DFT results

r²SCAN+rVV10 predicts that TmBr2F (space group Immm) has an electron effective mass m* of 0.68 m_e.

r2SCAN gives CoNiIrGa (space group F-43m) a shear modulus of 52.2 GPa, a Young's modulus E of 145 GPa, a Poisson's ratio (μ) of 0.39, a mass per unit volume of 12.6 g/cc, a B of 212 GPa and an A^U of 14.